B8P3N5 in Cm, No. 8 by GGA-PBEsol => atomic volume 7.9 Å³/atom
RbAuSe in Cmcm, No. 63, neutral Au_Se center, 24-atom supercell at +1.6% equibiaxial strain parallel to (100), pure elements as reservoirs by PBE+D3(BJ) (remark: doubtful: it includes the strain energy of another functional's geometry) => formation enthalpy 3.17 eV
SnSSe in C2/m, No. 12, ultrathin sheet, 3L by r²SCAN+D3(BJ) => mh* (harmonic average over directions) 0.615 m₀
ordered Si0.5Sn0.5 in Imm2, No. 44, Bi_Sn center (site 3 of 3), 16.7% Bi-doped, under -1.2% (001) epitaxial strain by r²SCAN => calculated occupied-unoccupied gap 0.000 eV
ordered Cd0.75Zn0.25Te0.75Se0.25 in Amm2, No. 38 by PET-OMAD-S+D3(BJ) (machine-learned potential) => Hill-averaged shear modulus GH 15.07 GPa, aggregate Young's modulus Y (VRH) 41.06 GPa, frequency of the highest optical mode at Γ in the computed cell 193.6 cm-1, ΔH_mix relative to Cd3ZnTe4 (Amm2) and Cd3ZnSe4 (Amm2) -0.494 meV per atom, VRH Poisson's ratio 0.362, polycrystalline longitudinal sound velocity 3.414 km/s
Be2Zn4S3Se3 in Cm by HSE06@PBE => calculated E_gap 3.33 eV
Ti4CrMoN6 in C2/m by LDA (remark: doubtful: it includes the strain energy of another functional's geometry) => formation energy per atom -1.94 eV per atom
NbWS2Se2, sheet, under +1.6% of biaxial strain in its plane by GGA-PBE => density of electronic states g(E) within roughly 0.4 eV on either side of the Fermi level 0.452 states/eV per atom